Relaxed structures from a DFT study of interstitial O near the interface of amorphous HfO2 on amorphous InGa3Zn2O8

They can include metastable forms and reference structures, such as a clean host or a free molecule. Learned potentials proposed many of the starting structures, and made any amorphous part.

A periodic cell (Ga30Hf40In10O161Zn20, charge -2), relaxed in r2SCAN:
261
Lattice="11 0 0 0 11 0 0 0 25.96" pbc="T T T"
O 6.301 8.319 0.003
O 2.439 1.35 0.231
Ga 0.858 4.846 0.152
Ga 1.792 9.331 0.518
O 4.49 5.728 0.723
O 4.617 10.889 0.666
O 0.479 8.067 0.806
Zn 4.568 1.899 0.95
In 9.587 2.246 0.891
O 10.262 5.822 0.92
O 3.435 8.442 0.905
O 7.595 9.9 1.408
O 1.811 5.473 1.673
O 7.184 5.788 1.696
Zn 7.07 0.789 1.75
Zn 7.084 7.9 1.766
In 9.727 9.818 1.762
O 1.048 10.443 1.85
Ga 1.724 1.244 1.999
Zn 5.642 4.548 2.026
O 6.201 2.632 2.104
Ga 4.545 9.742 2.11
O 0.669 2.811 2.221
Ga 0.482 6.762 2.24
O 9.043 7.723 2.321
O 9.278 0.827 2.439
In 3.447 6.761 2.421
O 3.363 2.063 2.51
O 9.037 3.648 2.515
Ga 8.92 5.55 2.466
Zn 2.647 3.846 2.689
O 5.224 8.035 2.871
O 5.783 0.012 3.131
O 1.686 7.855 3.123
O 4.233 4.93 3.388
O 3.335 10.137 3.447
Zn 7.556 2.916 3.504
O 10.617 5.697 3.503
Ga 0.12 3.911 3.683
Ga 1.484 9.67 3.702
Zn 4.155 0.924 3.888
O 10.326 9.601 3.914
O 1.218 0.674 4.097
O 8.212 5.978 4.266
In 10.127 0.767 4.412
In 9.091 7.891 4.45
O 1.849 4.184 4.519
Ga 6.84 10.555 4.529
Ga 5.442 7.815 4.71
O 7.125 8.778 4.724
O 3.432 6.866 4.901
O 8.105 0.853 4.994
O 10.269 2.898 4.974
O 6.67 3.482 5.088
Ga 3.388 5.014 5.143
O 3.735 1.837 5.467
Ga 7.233 5.142 5.52
O 1.606 9.281 5.583
O 5.894 6.369 5.714
O 5.94 0.155 6.029
In 1.889 1.15 6.04
Ga 2.752 8.011 6.138
Zn 5.093 2.921 6.176
O 4.585 8.651 6.347
O 9.745 7.867 6.432
O 10.808 0.285 6.567
Ga 10.478 3.375 6.729
Zn 0.009 9.297 6.68
Ga 7.491 1.09 6.768
O 4.046 4.514 6.828
Ga 4.752 10.345 7.127
O 1.06 2.615 7.301
O 10.544 5.111 7.279
O 7.938 5.171 7.259
Zn 5.674 7.191 7.402
O 3.025 10.911 7.419
O 9.114 2.307 7.545
O 6.334 2.303 7.574
Ga 9.127 6.586 7.597
O 2.039 7.419 7.734
O 8.31 10.748 7.847
Ga 9.938 0.623 8.207
O 7.408 7.626 8.237
Zn 0.931 5.86 8.267
In 7.719 3.582 8.658
O 0.397 9.781 8.674
O 5.754 10.357 8.662
Ga 4.208 4.645 8.761
O 4.553 6.628 8.881
Ga 7.451 9.395 8.879
Ga 2.198 10.282 8.932
Zn 1.77 2.639 9.005
Zn 5.468 1.524 9.173
O 3.772 2.853 9.15
O 10.201 6.873 9.192
Ga 2.854 7.357 9.469
O 6.024 4.598 9.574
O 2.368 5.445 9.602
O 3.455 9.136 9.647
O 1.953 0.756 9.961
O 9.917 0.991 10.041
Ga 10.722 8.665 10.022
O 7.192 2.019 10.071
In 6.326 6.62 10.193
O 8.959 9.289 10.155
O 8.874 4.141 10.431
O 6.445 8.808 10.508
O 1.322 7.807 10.616
O 1.133 3.125 10.745
Ga 9.56 5.854 10.664
Ga 4.891 9.888 10.675
O 4.843 0.717 10.791
Ga 8.317 0.912 11.022
Zn 0.5 0.444 11.144
In 3.299 1.991 11.211
O 8.15 6.825 11.194
Ga 1.835 4.782 11.42
Zn 7.189 3.45 11.513
O 3.538 4.022 11.694
O 10.981 5.323 11.677
Ga 7.97 8.771 11.714
O 5.061 6.702 11.861
O 0.103 9.613 11.878
In 10.248 3.15 12.019
O 7.723 10.654 12.224
O 4.571 9.416 12.412
O 8.314 2.101 12.498
Ga 4.712 5.083 12.533
Ga 1.133 8.043 12.508
O 10.932 1.292 12.796
O 2.116 6.326 12.835
O 2.751 0.926 12.91
O 6.23 4.146 12.933
Zn 5.691 8.062 13.213
O 1.264 3.715 13.305
O 10.581 7.408 13.399
O 7.601 8.205 13.403
Zn 10.36 10.425 13.475
Zn 3.468 10.239 13.638
O 9.687 4.225 13.792
Hf 0.246 5.528 13.869
Hf 7.391 0.802 14.096
Hf 1.502 1.925 14.108
O 2.104 8.634 14.064
O 4.318 5.26 14.384
Zn 8.891 7.389 14.584
O 5.692 2.037 14.682
Hf 3.17 6.931 14.733
O 8.928 10.696 14.746
Hf 5.794 4.038 15.019
O 4.9 7.963 14.98
O 0.561 10.904 15.06
O 8.404 2.145 15.339
O 6.12 10.628 15.272
O 1.651 5.665 15.373
O 2.945 2.419 15.49
O 7.377 5.08 15.539
O 3.314 10.583 15.527
O 10.074 5.965 15.606
O 0.242 2.348 15.678
Hf 9.183 4.065 15.821
Hf 9.915 0.895 16.119
Hf 4.589 1.021 16.121
Hf 1.554 9.494 16.146
O 7.915 7.88 16.197
Hf 6.138 8.887 16.469
O 2.654 7.686 16.61
O 10.967 8.157 16.686
O 5.411 3.964 16.981
Hf 1.801 3.062 17.137
O 10.962 4.183 17.095
Hf 0.688 6.264 17.098
O 10.108 10.425 17.499
O 5.936 1.229 17.604
O 5.44 7.22 17.554
O 8.437 4.327 17.688
Hf 6.851 5.686 17.778
Hf 9.118 8.533 17.767
O 3.493 1.942 17.872
O 9.475 1.882 17.883
O 7.478 9.735 17.916
O 4.922 9.751 17.942
O 2.169 10.104 17.866
O 2.181 4.898 18.015
O 1.018 1.789 18.442
Hf 3.622 8.151 18.473
O 8.206 6.893 18.703
Hf 5.271 2.894 18.785
Hf 10.04 3.694 18.918
O 10.717 5.842 18.901
O 1.606 7.594 19.02
Hf 2.67 0.539 19.29
Hf 10.032 0.456 19.263
Hf 6.388 10.979 19.264
O 6.059 4.831 19.37
O 10.087 8.506 19.569
O 3.798 6.53 19.692
O 6.908 2.144 19.777
Hf 1.743 5.694 19.94
O 4.62 0.969 19.967
O 3.233 9.489 20.108
O 0.761 10.838 20.118
O 8.335 10.858 20.148
O 8.814 4.562 20.238
O 0.711 3.949 20.268
O 4.176 3.515 20.389
O 9.862 2.126 20.458
Hf 9.425 6.529 20.468
Hf 0.886 8.86 20.605
O 2.351 1.707 20.984
O 6.12 9.8 20.973
Hf 4.706 5.379 21.185
Hf 7.574 3.303 21.291
O 0.354 6.839 21.291
O 8.058 7.73 21.349
Hf 0.554 2.325 21.543
O 2.603 5.65 21.759
O 6.612 4.956 21.944
Hf 4.343 9.113 21.909
Hf 8.157 9.688 21.877
Hf 4.151 2.049 21.97
O 10.251 9.599 21.969
O 5.27 7.223 22.059
O 2.247 8.481 22.171
O 6.168 2.191 22.448
O 4.118 0.002 22.52
O 9.107 5.684 22.46
O 4.238 4.057 22.847
O 0.583 0.891 23.048
O 8.608 2.848 22.954
Hf 7.226 6.7 22.956
O 0.364 3.486 23.116
Hf 1.567 6.823 23.102
O 7.256 8.708 23.535
O 8.616 10.842 23.558
O 3.109 1.816 23.781
Hf 9.626 4.376 23.915
Hf 10.649 10.332 23.939
O 0.193 8.251 23.964
O 4.301 9.024 24.055
Hf 7.004 2.151 24.366
O 3.072 6.426 24.392
O 5.973 0.322 24.498
O 0.264 5.804 24.499
O 5.778 5.956 24.461
Hf 3.801 0.011 24.601
Hf 1.209 2.069 24.719
Hf 4.082 4.5 24.742
O 8.46 6.411 24.723
O 1.903 10.122 24.847
O 8.084 3.765 25.213
Hf 7.375 9.998 25.198
O 2.276 3.905 25.345
Hf 4.615 7.5 25.311
O 5.342 2.988 25.358
Hf 10.107 7.367 25.383
O 10.759 0.828 25.514
O 10.731 3.432 25.583
O 9.426 9.332 25.566
Zn 7.147 5.362 25.789
O 7.921 1.134 25.922

A periodic cell (Ga30Hf40In10O161Zn20, charge -2), relaxed in r2SCAN:
261
Lattice="11 0 0 0 11 0 0 0 25.96" pbc="T T T"
O 6.283 8.389 0.057
O 2.152 1.419 0.44
O 4.417 5.845 0.64
Ga 1.805 9.364 0.566
O 4.701 0.032 0.661
Zn 4.055 1.961 0.676
Ga 0.818 4.388 0.682
O 0.541 8.047 0.764
O 3.501 8.55 0.888
In 8.935 2.659 1.028
O 10.415 5.719 0.965
In 9.855 10.446 1.219
O 7.742 10.059 1.351
Zn 6.633 0.759 1.462
O 1.935 5.516 1.823
O 7.135 5.654 1.844
Zn 7.188 8.128 1.782
O 0.99 10.465 1.891
Ga 4.49 9.784 2.074
Ga 1.642 1.376 2.219
O 6.923 2.591 2.17
Ga 0.621 6.828 2.228
O 0.859 3.176 2.285
O 9.001 7.654 2.287
O 9.609 1.139 2.422
In 3.591 6.754 2.436
O 3.456 2.155 2.515
Ga 8.904 5.739 2.572
Zn 6.003 4.264 2.688
O 9.274 3.902 2.765
Zn 2.746 3.907 2.889
O 5.271 8.126 2.888
O 5.771 0.015 3.117
O 1.835 7.947 3.063
O 3.287 10.271 3.367
O 4.359 4.93 3.502
O 10.712 5.994 3.622
Ga 1.487 9.678 3.687
Zn 8.044 2.754 3.833
Ga 0.099 4.148 3.785
Zn 4.188 0.963 3.864
O 1.291 0.883 4.071
O 10.486 9.669 4.133
In 10.228 0.785 4.428
O 8.291 6.094 4.391
In 9.266 7.96 4.403
Ga 6.929 10.659 4.449
O 1.865 4.245 4.682
Ga 5.615 7.95 4.7
O 7.273 8.894 4.661
O 6.642 3.651 4.899
O 3.412 6.893 4.915
O 8.178 0.992 4.955
O 10.271 2.986 5.011
Ga 3.417 5.091 5.243
O 3.835 1.869 5.462
Ga 7.246 5.239 5.551
O 1.748 9.428 5.591
O 5.908 6.471 5.704
O 6.058 0.199 5.994
In 1.976 1.252 6.058
Zn 5.186 2.989 6.132
Ga 2.815 8.083 6.124
O 4.657 8.738 6.301
O 9.816 7.917 6.444
Zn 0.049 9.382 6.541
O 10.915 0.387 6.56
Ga 7.576 1.102 6.798
Ga 10.525 3.406 6.775
O 4.159 4.551 6.868
Ga 4.823 10.431 7.084
O 1.139 2.704 7.318
O 10.557 5.147 7.316
O 7.952 5.205 7.277
O 3.113 0.018 7.443
Zn 5.676 7.261 7.405
O 6.412 2.359 7.524
O 9.173 2.316 7.575
Ga 9.16 6.637 7.579
O 2.094 7.479 7.722
O 8.416 10.747 7.799
Ga 10.038 0.609 8.23
Zn 0.966 5.934 8.244
O 7.438 7.665 8.207
O 5.836 10.436 8.614
In 7.766 3.612 8.668
O 0.416 9.867 8.655
Ga 4.25 4.668 8.789
Ga 7.492 9.429 8.846
O 4.589 6.665 8.885
Ga 2.24 10.333 8.91
Zn 1.808 2.672 9.035
Zn 5.499 1.563 9.144
O 3.819 2.869 9.159
O 10.23 6.925 9.193
Ga 2.892 7.399 9.461
O 6.055 4.616 9.602
O 2.402 5.478 9.591
O 3.502 9.183 9.616
O 1.985 0.784 9.974
O 7.22 2.038 10.047
Ga 10.747 8.712 9.991
O 9.954 1.021 10.059
O 8.973 9.338 10.13
In 6.355 6.647 10.183
O 8.893 4.168 10.44
O 6.456 8.834 10.471
Ga 9.588 5.883 10.649
O 1.361 7.856 10.59
Ga 4.918 9.916 10.68
O 4.891 0.739 10.777
O 1.147 3.156 10.757
Ga 8.335 0.927 11.007
Zn 0.538 0.454 11.164
In 3.349 2.004 11.218
O 8.178 6.861 11.168
Ga 1.853 4.818 11.409
Zn 7.204 3.464 11.52
O 3.549 4.039 11.685
O 10.992 5.341 11.674
Ga 7.979 8.8 11.683
O 5.088 6.708 11.853
O 0.097 9.616 11.852
In 10.267 3.146 12.007
O 7.715 10.672 12.2
O 4.588 9.428 12.405
O 8.327 2.106 12.485
Ga 4.738 5.089 12.519
Ga 1.133 8.047 12.485
O 10.954 1.294 12.814
O 2.109 6.325 12.812
O 2.776 0.927 12.9
O 6.22 4.117 12.951
Zn 5.704 8.069 13.205
O 1.265 3.719 13.328
O 10.587 7.42 13.392
O 7.61 8.227 13.367
Zn 10.343 10.413 13.455
Zn 3.466 10.223 13.633
O 9.684 4.205 13.78
Hf 0.225 5.525 13.862
O 2.114 8.627 14.03
Hf 7.383 0.794 14.082
Hf 1.54 1.936 14.101
O 4.278 5.248 14.357
Zn 8.908 7.448 14.557
O 5.692 2.009 14.677
Hf 3.152 6.921 14.709
O 8.899 10.675 14.728
Hf 5.701 4 15.035
O 4.885 7.944 14.953
O 0.501 10.801 15.037
O 8.43 2.13 15.321
O 6.103 10.605 15.264
O 1.619 5.675 15.361
O 3.001 2.452 15.474
O 3.274 10.586 15.513
O 7.283 5.056 15.553
O 10.023 5.963 15.585
O 0.353 2.201 15.733
Hf 9.093 4.092 15.791
Hf 9.904 0.849 16.111
Hf 4.569 0.995 16.116
O 7.891 7.887 16.147
Hf 1.527 9.455 16.131
Hf 6.104 8.855 16.45
O 2.652 7.672 16.588
O 10.942 8.119 16.677
O 5.354 3.896 17
O 10.905 4.127 17.029
Hf 1.779 3.003 17.14
Hf 0.641 6.221 17.092
O 5.407 7.162 17.535
O 10.035 10.381 17.498
O 5.902 1.186 17.611
O 8.384 4.259 17.678
Hf 9.071 8.484 17.744
Hf 6.785 5.611 17.8
O 2.079 10.121 17.843
O 9.446 1.827 17.881
O 3.439 1.871 17.866
O 4.869 9.695 17.917
O 7.419 9.672 17.921
O 2.124 4.835 18.01
O 0.966 1.807 18.512
Hf 3.599 8.07 18.451
O 8.161 6.824 18.663
Hf 5.217 2.826 18.819
Hf 10.008 3.628 18.891
O 10.668 5.751 18.878
O 1.563 7.505 18.965
Hf 9.98 0.411 19.265
Hf 2.609 0.494 19.301
Hf 6.334 10.924 19.25
O 5.991 4.761 19.39
O 10.041 8.4 19.527
O 3.754 6.471 19.698
O 6.858 2.083 19.802
Hf 1.691 5.62 19.936
O 4.563 0.92 19.956
O 3.176 9.424 20.052
O 0.701 10.771 20.115
O 8.287 10.784 20.128
O 8.756 4.486 20.208
O 0.632 3.904 20.323
O 4.106 3.45 20.422
Hf 9.378 6.439 20.447
O 9.783 2.067 20.489
Hf 0.844 8.773 20.554
O 6.069 9.704 20.928
O 2.282 1.649 21.022
Hf 4.642 5.314 21.216
Hf 7.548 3.242 21.314
O 0.305 6.758 21.257
O 7.988 7.602 21.316
Hf 0.481 2.262 21.569
O 2.552 5.559 21.749
Hf 4.286 9.003 21.842
Hf 8.086 9.556 21.803
O 10.202 9.422 21.889
Hf 4.06 2.024 22.009
O 6.539 4.862 21.968
O 5.231 7.145 22.026
O 2.201 8.395 22.108
O 6.077 2.148 22.44
O 4.061 10.934 22.438
O 9.024 5.561 22.461
O 4.146 4.005 22.929
O 0.524 0.767 23.031
Hf 7.206 6.588 22.977
O 8.481 2.822 23.052
Hf 1.506 6.73 23.098
O 0.268 3.321 23.215
O 8.596 10.706 23.442
O 7.198 8.606 23.5
Hf 10.589 10.155 23.817
O 3.047 1.699 23.882
Hf 9.595 4.348 24.002
O 0.273 8.198 23.995
O 4.317 8.941 23.952
O 0.137 5.73 24.338
O 5.975 0.272 24.403
Hf 6.865 2.173 24.362
O 3.053 6.428 24.35
O 5.778 5.945 24.47
Hf 3.869 10.878 24.467
Hf 1.047 1.888 24.764
Hf 3.934 4.542 24.822
O 8.459 6.315 24.785
O 2.012 10.156 24.91
Hf 7.399 9.946 25.093
O 7.979 3.768 25.34
Hf 4.63 7.477 25.317
O 5.225 2.983 25.43
O 2.169 3.857 25.446
Hf 10.183 7.228 25.41
O 9.365 9.169 25.426
O 10.69 0.485 25.467
O 10.592 3.218 25.719
O 7.885 1.114 25.8
Zn 7.021 5.413 25.927

A periodic cell (Ga30Hf40In10O161Zn20, charge -1, net moment 1 μB), relaxed in r2SCAN:
261
Lattice="11 0 0 0 11 0 0 0 25.96" pbc="T T T"
O 6.27 8.321 0.024
Ga 0.891 4.822 0.139
O 2.298 1.176 0.262
Ga 1.801 9.313 0.595
O 4.673 10.908 0.648
O 4.508 5.721 0.732
O 0.46 8.076 0.823
In 9.587 2.255 0.881
O 10.29 5.815 0.904
O 3.445 8.438 0.901
Zn 4.814 1.877 0.998
O 7.633 9.847 1.435
O 1.831 5.474 1.654
O 7.208 5.78 1.689
Zn 7.196 0.749 1.83
Zn 7.096 7.872 1.773
In 9.753 9.775 1.778
O 0.979 10.416 1.881
Ga 1.681 1.201 2.139
Zn 5.685 4.554 2.076
Ga 4.567 9.739 2.084
O 6.276 2.637 2.151
O 0.669 2.792 2.213
Ga 0.493 6.742 2.237
O 9.068 7.693 2.346
O 9.284 0.816 2.44
O 3.375 2.059 2.365
In 3.467 6.746 2.433
O 9.069 3.647 2.518
Ga 8.939 5.553 2.477
Zn 2.661 3.839 2.643
O 5.222 8.041 2.882
O 5.797 0.004 3.119
O 1.704 7.85 3.101
O 3.299 10.2 3.349
O 4.244 4.905 3.385
O 10.635 5.685 3.504
Zn 7.635 2.893 3.565
Ga 0.117 3.892 3.676
Ga 1.481 9.642 3.715
Zn 4.174 0.958 3.823
O 10.334 9.593 3.945
O 1.225 0.69 4.084
O 8.219 5.965 4.272
In 10.122 0.746 4.439
O 1.86 4.146 4.477
In 9.096 7.878 4.472
Ga 6.828 10.55 4.545
Ga 5.459 7.81 4.718
O 7.134 8.778 4.731
O 3.422 6.835 4.893
O 8.09 0.866 4.982
O 10.263 2.885 4.972
O 6.683 3.478 5.098
Ga 3.384 4.979 5.136
O 3.73 1.887 5.378
Ga 7.24 5.137 5.535
O 1.636 9.275 5.577
O 5.896 6.359 5.714
O 5.921 0.168 6.024
In 1.914 1.181 6.034
Ga 2.76 7.98 6.138
Zn 5.101 2.908 6.174
O 4.586 8.641 6.332
O 9.764 7.861 6.441
O 10.832 0.285 6.553
Ga 10.473 3.371 6.73
Zn 0.034 9.288 6.679
Ga 7.492 1.09 6.774
O 4.043 4.495 6.821
Ga 4.757 10.328 7.131
O 1.069 2.627 7.292
O 10.546 5.108 7.273
O 7.944 5.167 7.269
Zn 5.683 7.177 7.407
O 3.039 10.936 7.405
O 9.115 2.295 7.541
O 6.333 2.299 7.576
Ga 9.132 6.585 7.607
O 2.031 7.414 7.729
O 8.323 10.735 7.82
Ga 9.948 0.606 8.2
O 7.418 7.622 8.226
Zn 0.929 5.848 8.275
In 7.721 3.576 8.664
O 0.399 9.788 8.664
O 5.772 10.354 8.652
Ga 4.207 4.638 8.76
O 4.551 6.623 8.874
Ga 7.46 9.388 8.872
Ga 2.204 10.292 8.917
Zn 1.766 2.64 9.005
O 3.77 2.846 9.143
Zn 5.469 1.522 9.174
O 10.209 6.87 9.196
Ga 2.855 7.356 9.462
O 6.022 4.593 9.568
O 2.37 5.441 9.599
O 3.465 9.139 9.61
O 1.952 0.756 9.954
O 9.919 0.985 10.033
Ga 10.728 8.667 10.02
O 7.193 2.016 10.071
O 8.96 9.289 10.146
In 6.326 6.612 10.194
O 8.875 4.137 10.434
O 6.444 8.799 10.499
O 1.334 7.814 10.609
O 1.131 3.122 10.744
Ga 9.562 5.851 10.668
Ga 4.89 9.877 10.668
O 4.841 0.704 10.782
Ga 8.32 0.906 11.016
Zn 0.501 0.441 11.142
In 3.302 1.984 11.206
O 8.151 6.824 11.189
Ga 1.839 4.778 11.418
Zn 7.197 3.445 11.521
O 3.541 4.014 11.688
O 10.984 5.319 11.677
Ga 7.968 8.769 11.707
O 5.059 6.692 11.857
O 0.102 9.607 11.868
In 10.254 3.143 12.017
O 7.72 10.65 12.216
O 4.554 9.395 12.398
O 8.322 2.092 12.495
Ga 4.714 5.073 12.528
Ga 1.136 8.039 12.503
O 10.941 1.286 12.798
O 2.116 6.321 12.831
O 2.762 0.921 12.909
O 6.233 4.141 12.939
Zn 5.688 8.054 13.205
O 1.269 3.711 13.306
O 10.583 7.405 13.395
O 7.597 8.206 13.397
Zn 10.36 10.417 13.468
Zn 3.467 10.228 13.632
O 9.692 4.215 13.792
Hf 0.247 5.522 13.865
Hf 7.396 0.798 14.088
Hf 1.515 1.922 14.103
O 2.103 8.626 14.064
O 4.313 5.251 14.378
Zn 8.896 7.398 14.569
O 5.699 2.032 14.681
Hf 3.171 6.924 14.727
O 8.926 10.688 14.74
Hf 5.782 4.031 15.019
O 4.901 7.955 14.975
O 0.554 10.88 15.052
O 8.416 2.142 15.332
O 6.117 10.621 15.264
O 1.652 5.658 15.37
O 2.964 2.419 15.486
O 7.366 5.076 15.546
O 3.31 10.575 15.523
O 10.072 5.963 15.603
O 0.279 2.314 15.697
Hf 9.167 4.07 15.811
Hf 9.919 0.885 16.111
Hf 4.589 1.01 16.11
Hf 1.554 9.485 16.139
O 7.919 7.877 16.187
Hf 6.142 8.879 16.452
O 2.656 7.677 16.61
O 10.968 8.146 16.689
O 5.411 3.965 16.989
Hf 1.804 3.049 17.133
O 10.958 4.174 17.083
Hf 0.682 6.252 17.086
O 10.106 10.415 17.495
O 5.934 1.223 17.598
O 5.444 7.214 17.552
O 8.436 4.317 17.692
Hf 6.846 5.675 17.779
Hf 9.117 8.524 17.756
O 3.49 1.928 17.87
O 9.479 1.871 17.877
O 4.922 9.743 17.934
O 7.479 9.729 17.906
O 2.157 10.102 17.867
O 2.178 4.887 18.019
O 1.022 1.802 18.473
Hf 3.632 8.14 18.459
O 8.211 6.885 18.698
Hf 5.267 2.883 18.779
Hf 10.04 3.686 18.905
O 10.727 5.833 18.904
O 1.613 7.588 19.026
Hf 6.381 10.966 19.242
Hf 10.015 0.442 19.257
Hf 2.667 0.531 19.284
O 6.062 4.819 19.381
O 10.089 8.5 19.568
O 3.809 6.527 19.697
O 6.907 2.137 19.767
Hf 1.747 5.684 19.932
O 4.621 0.962 19.962
O 3.231 9.482 20.101
O 0.743 10.837 20.136
O 8.32 10.845 20.148
O 8.821 4.561 20.237
O 0.708 3.946 20.286
O 9.846 2.118 20.447
O 4.178 3.504 20.396
Hf 9.428 6.528 20.46
Hf 0.893 8.847 20.583
O 2.362 1.685 20.998
O 6.11 9.769 20.952
Hf 4.714 5.369 21.18
Hf 7.579 3.297 21.267
O 0.359 6.841 21.3
O 8.041 7.712 21.347
Hf 0.556 2.3 21.502
O 2.614 5.64 21.756
O 6.616 4.944 21.95
Hf 4.335 9.089 21.886
Hf 8.111 9.671 21.868
Hf 4.162 2.039 21.965
O 10.198 9.568 21.991
O 5.265 7.208 22.083
O 2.254 8.481 22.162
O 6.183 2.178 22.444
O 9.121 5.68 22.46
O 4.153 10.983 22.501
O 8.628 2.842 22.934
O 4.237 4.033 22.858
O 0.586 0.851 23.02
Hf 7.234 6.68 22.96
O 0.383 3.435 23.115
Hf 1.595 6.818 23.09
O 8.566 10.873 23.549
O 7.253 8.69 23.551
O 3.136 1.782 23.819
Hf 9.644 4.364 23.9
Hf 10.568 10.337 23.91
O 0.295 8.3 24.019
O 4.246 9 24.06
Hf 7.079 2.099 24.328
O 3.077 6.361 24.403
O 6.004 0.289 24.457
O 0.292 5.791 24.474
O 5.796 5.921 24.476
Hf 3.921 10.999 24.567
Hf 1.167 2.04 24.656
O 8.483 6.39 24.727
Hf 4.106 4.44 24.755
O 1.939 10.28 25.002
O 8.128 3.723 25.213
Hf 7.376 9.964 25.23
O 5.405 2.949 25.347
Hf 4.615 7.452 25.306
O 2.312 3.797 25.413
Hf 10.141 7.351 25.365
O 10.691 0.845 25.451
O 9.408 9.303 25.534
O 10.753 3.426 25.569
Zn 7.177 5.316 25.788
O 7.903 1.097 25.951
